{"compound": "bare a-InGaZnO4", "system": "surface Ga atom (bonded to 3 O, and to N of the adsorbate; 1.1 Å below the adsorbate-free surface's top heavy atom) beside reacted SiH3(NiPr2) (split into C6H16NSi (on Ga and O) and H (on Zn)), coverage 0.86 per nm²", "method": "PBEsol ΔSCF on r²SCAN+rVV10 geometries", "remark": "its lab check passed, but had no case like this; one small patch, and a learned potential made the glass; its calibration, in a metal, may not carry over; other products may be lower", "core-level Ga 2p3/2 binding energy (from the vacuum level of the adsorbate-free surface, calibrated to one measured line) [eV]": 1123.75}